Simulation summary

When MgGa2Se4 in P-42m is calculated with r2SCAN meta-GGA, the E_form is -0.92 eV per atom.
When CsRbGeBrCl3 in #44 is calculated with DFT (PBEsol) (remark: doubtful: the cell and its end members may not have kept one structure), the ΔE_mix vs. I4mm CsRbGeBr4 and I4mm CsRbGeCl4 is 12.29 meV atom⁻¹.
We ran PBEsol+D3 on CaAl2Ge2O8 in #147 and found that its electron effective mass m* is 0.44 m₀.
When AgZn2I5 in P1 (at 1.5 GPa) is calculated with DSH, the calculated smallest valence-to-conduction band gap at the same k-point is 4.112 eV.